Simulation summary

Cu [No. 225], Ga_Cu at the unstable stacking fault along the 1/2[1$\bar{1}$0] slip path on (110) | r2SCAN | Q$_{Bader}$(Ga), site nearest the fault plane: 0.26 e | shortest interatomic distance from Ga at the site adjacent to the fault plane (closest site): 2.346 Å | Bader charge of Ga far from the fault: 0.27 e | shortest bond length of Ga in the bulk-like region away from the fault: 2.548 Å | relaxation volume far from the fault: 2.8 Å3
amorphous In-Zn oxide (In:Zn = 2:1), In atom (bonded to 5 O at 2.07 to 2.20 Å), defect-free, quenched sample 1 | r2SCAN (remark: such values missed their lab check, which had only other elements; a learned potential made the glass) | QCC C_Q for In-115: 142 MHz | asymmetry parameter η of the electric field gradient tensor: 0.82
ZnO, hydrogen–magnesium complex ($\mathrm{H_{i}}$–$\mathrm{Mg_{Zn}}$), charge +1, atom: Mg with 4 O at 1.94 to 2.00 Å, part of the defect | PBEsol ΔSCF on r2SCAN geometries (remark: such values missed their lab check, which had only other elements; the frozen core may make Mg's shifts 10 to 20% too large) | ΔE$_{B}$(Mg 2p) relative to Mg_Zn (q = 0): 0.65 eV
gaseous AlH2Br⁻, doublet, anion of: bromodihydridoaluminium | ωB97X-D3(BJ) | Al(center)–H(ligand) distance: 1.625 Å | aluminum–bromine distance: 2.415 Å | Br-Al-H bond angle (min.): 106 ° | maximum Br-Al-H angle: 107 ° | H-Al-H bond angle: 113 °
SiI$_{2}$ adsorbed on the Si-terminated (112) surface of tetragonal MoSi$_{2}$ | detailed balance with unit sticking on rev-vdW-DF2 (remark: this method missed its lab check on binding energies; a pose with a barely broken bond is lower; some starts fell apart, so it may be short-lived) | log10 k$_{des}$ (s⁻¹) at 200 °C: -7.2 | log10 k$_{des}$ (s⁻¹) at 300 °C: -3.0 | log10 k$_{des}$ (s⁻¹) at 400 °C: 0.0
clean Si(001)-2×1 with −3.0% in-plane biaxial strain, reaction As (second layer) + Si (top layer) → As (top layer) + Si (second layer) (direct exchange between the top two layers; the two bonded atoms swap places directly, with no adatom or vacancy to help), 2.22 nm² cell | RPBE//r2SCAN+rVV10 (remark: not checked against measurements; a bare dimer is flat rather than buckled in some state) | reaction barrier: 0.81 eV | backward reaction barrier: 1.76 eV | effective energy barrier (largest climb from any state to any later state on the path): 0.87 eV
amorphous 1:3:6 indium-gallium-zinc oxide, H atom (neighbours Zn at 1.66 Å (which has 3 O), Zn at 1.73 Å (3 O); nearest O at 2.52 and 2.53 Å) at interstitial H (charge 0; as H on metal; nearest metals Zn at 1.7 Å, Zn at 1.7 Å, Zn at 2.8 Å, Zn at 3.0 Å and Zn at 3.1 Å) | r2SCAN (remark: a learned potential made the glass; the structure isn't a minimum in HSE06; this form is never the stable one in HSE06) | s-orbital spin population in the atom's PAW sphere: 0.111 electrons
unsupported 7-cation-layer (011) slab cleaved from ferroelectric o-Hf$_{0.5}$Zr$_{0.5}$O$_{2}$ (Pca21), polar axis c, Hf and Zr in alternate planes, bare | r2SCAN+rVV10 (remark: not checked against measurements; it may have no barrier to the lower form; only metastable; the k-mesh can miss a band edge) | ionisation energy E$_{I}$ on the P+ side: 4.54 eV | ionisation potential at the negatively polarised face: 6.36 eV | electron affinity of the positive polar surface: 1.80 eV | electron affinity (negative polarization face): 3.62 eV | theoretical band gap (counting any surface states): 2.7 eV
gaseous MoCp(NH2), name: amido(cyclopentadienyl)molybdenum | CCSD(T)//ωB97X-D3(BJ) (remark: not checked against measurements) | IE_v: 6.22 eV | adiabatic ionization energy: 6.05 eV
bare Co(0001) surface, reaction Hf(NMe2)4 → Hf(NMe2)3* + NMe2* (Hf(NMe2)4 = tetrakis(dimethylamido)hafnium) at a full inhibitor layer of ethanol (bound by EtOH → C2H5O* + ½ H2; 5.4 per nm²), less one molecule per cell,, 1.47 nm² cell, gas at 10 Pa | transition-state theory on rev-vdW-DF2//r2SCAN+rVV10 (remark: not checked against measurements; an unconfirmed saddle; the reference layer relaxed to a lower form; with estimated vibrations) | log10 of the surface reaction rate constant relative to the adsorbed state, k in s⁻¹, T = 250 °C: -12.6
alpha-Al2O3 [R-3c], P on O's site, charge 0, spin 1/2, about C2 symmetry, nucleus: O with 4 Al at 1.85 to 1.95 Å, 2.95 Å from the atom with the most spin, mean of 2 alike | DD-PBE0 on HSE06 geometries | a$_{iso}$(¹⁷O): -8.03 MHz | anisotropic ¹⁷O hyperfine coupling constant b (A∥ = a + 2b): -2.31 MHz | oxygen-17 quadrupole coupling constant (QCC): -2.48 MHz | N↑ − N↓ in the atom's Voronoi cell: 0.015 electrons
reaction Ti(NH2)CpCl2* + H* → Ti(NH2)CpCl* + HCl* on N/Ti-terminated TiN(100) | r2SCAN+rVV10//rev-vdW-DF2 (remark: the same calculation in rev-vdW-DF2 missed its lab check; only an estimate, as no saddle converged; a reactant or product has no intact minimum) | E$_{act}$ vs. separately adsorbed reactants: 2.71 eV
transition structure for formation of SiCl$_{3}$N(CH$_{3}$)$_{2}$ and SiH$_{4}$ via gas-phase ligand exchange of SiHCl$_{3}$ with SiH$_{3}$N(CH$_{3}$)$_{2}$, singlet path | ωB97X-D3(BJ) | Si···H separation in the bond undergoing cleavage: 1.74 Å | Mayer bond order (MBO) of the Si–H bond being broken: 0.42 | Si···N separation in the bond undergoing cleavage: 2.00 Å | Mayer bond order (MBO) of the Si–N bond being broken: 0.55 | distance between the Si and N atoms of the bond being made: 1.81 Å | Mayer bond order (MBO) of the Si–N bond being formed: 0.87
Ru(0001)-(2×2) with 0.25 ML of O in hcp sites, surface Ru atom (bonded to 9 Ru, and to Cl of the adsorbate; 1.2 Å below the adsorbate-free surface's top heavy atom) beside intact adsorbed Si(nPr)Cl3, coverage 0.99 per nm² | RPBE ΔSCF on r2SCAN+rVV10 geometries (remark: its lab check passed, but had no case like this; at best metastable, as a reacted form is lower) | Ru 3d5/2 BE (vs. E$_{F}$, one-point calibration to experiment): 279.61 eV | Ru 3d5/2 relative binding energy (substrate line set to zero): -0.39 eV
gas-phase reaction InCl$_{3}$(AsH$_{3}$)⁻ (weakly bound complex) → InCl$_{3}$⁻ + AsH$_{3}$ | ωB97M-V//ωB97X-D3(BJ) (remark: not checked against measurements) | fragmentation energy at 0 K: 0.15 eV
α-quartz SiO2 [P3221], C on O's site next to N on O's site, charge 0, C1 symmetry, local vibrational mode: the 2nd highest of 2, shared by the defect's C and N, in a phonon gap | RPBE at r2SCAN's lattice (remark: its lab check passed, but had no case like this) | harmonic wavenumber ν̃: 924 cm^-1